Computed values

crystal	space group	system	functional	remark	result	experiment
Cs2LaAgI6	P-3m1	-	r²SCAN+D4	-	mean electronic relative permittivity 3.717; long-wavelength refractive index (mean over directions) 1.928; birefringence (extraordinary less ordinary index) 0.038	-
Na2AcYTe4	P2/m	-	DFT-r2SCAN	-	mean electronic relative permittivity 6.135; long-wavelength refractive index (mean over directions) 2.477	-
hexagonal Tl3AsO4	P63, no. 173	-	DFT-r2SCAN	-	mean electronic relative permittivity 4.250; long-wavelength refractive index (mean over directions) 2.062; birefringence (extraordinary less ordinary index) 0.046	-
trigonal Zn5MgO6	P-3m1, no. 164	+1% uniaxial strain along [0001], other dimensions held	DFT-PBEsol	doubtful	mean electronic relative permittivity 5.016; long-wavelength refractive index (mean over directions) 2.240	-
monoclinic InRb2CsBr4	P2/m, no. 10	+2.4% uniaxial strain along [010]	DFT-r2SCAN	-	mean electronic relative permittivity 2.892; long-wavelength refractive index (mean over directions) 1.701	-
orthorhombic BaSi2	-	+1.6% biaxial strain in the (010) plane	DFT-PBEsol	doubtful	mean electronic relative permittivity 13.39; long-wavelength refractive index (mean over directions) 3.660	-
rhombohedral HfZnO3	R-3, no. 148	-	DFT-PBEsol	-	mean electronic relative permittivity 4.774; long-wavelength refractive index (mean over directions) 2.185; birefringence (extraordinary less ordinary index) -0.132	-
Ga5AlP2As4	R3	-	GAM	doubtful	mean electronic relative permittivity 11.20; long-wavelength refractive index (mean over directions) 3.347	-
monoclinic Ag2La2Ca2SeS5	Cm, no. 8	-	DFT-PBEsol	doubtful	mean electronic relative permittivity 7.489; long-wavelength refractive index (mean over directions) 2.736	-
monoclinic Cu2SiS3	Cc	+3.6% uniaxial strain along [001]	DFT-PBEsol	doubtful	mean electronic relative permittivity 9.872; long-wavelength refractive index (mean over directions) 3.142	-
orthorhombic LiNa2BrI2	Cmcm, no. 63	-	r²SCAN+D3(BJ)	-	mean electronic relative permittivity 3.192; long-wavelength refractive index (mean over directions) 1.787	-
CaTlInCl4	Cm	-	DFT-PBEsol	-	mean electronic relative permittivity 3.866; long-wavelength refractive index (mean over directions) 1.966	-
ZnTe	I4/m	-	r²SCAN+D3(BJ)-ATM	-	mean electronic relative permittivity 6.557; long-wavelength refractive index (mean over directions) 2.561	ZnTe (F-43m): electronic permittivity = 7.3 (optical dielectric constant); ZnTe (zincblende, F-43m): refractive index = 2.72 (at 2870 nm)
monoclinic Pb2SrCs2Se4	C2/m, no. 12	-1.5% biaxial strain in the (001) plane	DFT-PBEsol	doubtful	mean electronic relative permittivity 6.421; long-wavelength refractive index (mean over directions) 2.534	-
orthorhombic Cd3Mg2Se2Te3	Imm2, no. 44	at 4 GPa	DFT-PBEsol	doubtful	mean electronic relative permittivity 6.931; long-wavelength refractive index (mean over directions) 2.633	-
tetragonal Zn2CdMgTe4	I-42m, no. 121	-	DFT-PBEsol	doubtful	mean electronic relative permittivity 8.000; mean lattice thermal conductivity at 300 K 5.979 W/(m K); lattice thermal conductivity across the c axis at 300 K 6.159 W/(m K); lattice thermal conductivity along the c axis at 300 K 5.617 W/(m K); mean lattice thermal conductivity at 300 K with a single isotope of each element 6.112 W/(m K); long-wavelength refractive index (mean over directions) 2.828	-
Lu2SSe2	Immm	-	DFT-PBEsol	doubtful	mean electronic relative permittivity 7.891; long-wavelength refractive index (mean over directions) 2.809	-
rhombohedral VKCl6	R-3, no. 148	-	DFT-r2SCAN	doubtful	mean electronic relative permittivity 4.904; long-wavelength refractive index (mean over directions) 2.215	-
rhombohedral CdBe3S3Se	R3m, no. 160	-	DFT-PBEsol	doubtful	mean electronic relative permittivity 6.214; mean lattice thermal conductivity at 300 K 4.393 W/(m K); lattice thermal conductivity across the c axis at 300 K 6.089 W/(m K); lattice thermal conductivity along the c axis at 300 K 1.001 W/(m K); mean lattice thermal conductivity at 300 K with a single isotope of each element 4.435 W/(m K); long-wavelength refractive index (mean over directions) 2.493	-
Ba2ScSbO6	Fm-3m	+2.25% biaxial strain in the (001) plane	AM05	-	mean electronic relative permittivity 4.564; long-wavelength refractive index (mean over directions) 2.136; birefringence (extraordinary less ordinary index) 0.009	-
Ag2ZnSiSe4	I-4	-	DFT-PBEsol	doubtful	mean electronic relative permittivity 8.795; mean lattice thermal conductivity at 300 K 0.739 W/(m K); lattice thermal conductivity across the c axis at 300 K 0.778 W/(m K); lattice thermal conductivity along the c axis at 300 K 0.663 W/(m K); mean lattice thermal conductivity at 300 K with a single isotope of each element 0.744 W/(m K); long-wavelength refractive index (mean over directions) 2.966	-
monoclinic AlKS2	C2/c, no. 15	-	DFT-PBEsol	-	mean electronic relative permittivity 3.591; long-wavelength refractive index (mean over directions) 1.895	-
orthorhombic GaAlCaTe4	Ama2, no. 40	-	DFT-PBEsol	doubtful	mean electronic relative permittivity 9.855; long-wavelength refractive index (mean over directions) 3.139	-
cubic ordered Na1.25Li0.75O	P-43m, no. 215	-	DFT-PBEsol	-	mean electronic relative permittivity 3.096; long-wavelength refractive index (mean over directions) 1.760; birefringence (extraordinary less ordinary index) 0.000	-
orthorhombic AuKRbSb	Ama2, no. 40	-	DFT-PBEsol	doubtful	mean electronic relative permittivity 7.706; long-wavelength refractive index (mean over directions) 2.776	-
MgSnP2O8	C2/m	-1% biaxial strain in the (100) plane	r²SCAN+D3(BJ)	-	mean electronic relative permittivity 2.892; long-wavelength refractive index (mean over directions) 1.701	-
tetragonal CuNaC2	P4/mmm, no. 123	-0.5% uniaxial strain along [100]	DFT-r2SCAN	doubtful	mean electronic relative permittivity 4.561; long-wavelength refractive index (mean over directions) 2.136	-
orthorhombic MoYN3	Ama2, no. 40	+1.5% biaxial strain in the (010) plane, other dimensions held	DFT-PBEsol	doubtful	mean electronic relative permittivity 8.484; long-wavelength refractive index (mean over directions) 2.913	-
LaCN2I	P21/m	-	DFT-r2SCAN	-	mean electronic relative permittivity 5.378; long-wavelength refractive index (mean over directions) 2.319	-
Sc2CuAgSe4	Cm	at 6 GPa	DFT-PBEsol	doubtful	mean electronic relative permittivity 13.29; long-wavelength refractive index (mean over directions) 3.646	-
delafossite AgAlO2	R-3m	+3% shear strain between [0001] and [11-20]	r²SCAN+D4	-	mean electronic relative permittivity 5.326; long-wavelength refractive index (mean over directions) 2.308	-
orthorhombic AlGa3P2As2	Pmm2, no. 25	-	AK13	-	mean electronic relative permittivity 8.511; long-wavelength refractive index (mean over directions) 2.917	-